Q: What does r²SCAN give for migration of the N interstitial in strontium titanium oxide (SrTiO$_{3}$) (tetragonal, 3+ charge state) (remark: this method missed its lab check)?
A: The hopping barrier within the (0 0 1) plane is 0.32 eV.

Q: What does HSE give for the C$_\text{N}$–As$_\text{N}$ complex in wurtzite gallium mononitride (remark: the host may rearrange around C_N(+3))?
A: The association energy for E$_{F}$ at the VBM (positive if bound) is 1.21 eV.

Q: What does r²SCAN give for a configurationally random alloy of Nb$_{3}$Te$_{0.75}$Sb$_{0.25}$ (Pm$\bar{3}$n)?
A: The ΔE$_{mix}$ is -6.3 meV/atom, the interaction parameter of mixing Ω$_{mix}$ is -0.134 eV per shared site, the mass per unit volume is 9.19 g cm⁻³ and the (V − V$_{Vegard}$)/V$_{Vegard}$ is -0.2 %.

Task: estimate the HSE result for the (0001) surface of 1T-SnSe2 (P-3m1) (ending in Se over Sn, from the bulk band edges).
Answer: E$_{vac}$ − E$_{CBM}$ 5.19 eV
In the lab, SnSe2 (P-3m1) shows an electron affinity of 5.18 eV (n-type).